{"compound": "clean Ru(0001)", "system": "reaction Ru(EtCp)(dmpd) → C14H19Ru* + H* (by C-H scission; Ru(EtCp)(dmpd) = (2,4-dimethylpentadienyl)(ethylcyclopentadienyl)ruthenium) at a full inhibitor layer of acetic acid (bound by AcOH → C2H3O2* + ½ H2; 7.6 per nm²), less one molecule per cell,, 1.57 nm² periodic slab model", "method": "r2SCAN+rVV10", "reacting C-H distance at the transition state [Å]": 1.95, "reacting H-Ru distance at the transition state [Å]": 1.85, "reacting C-Ru distance at the transition state [Å]": 3.30}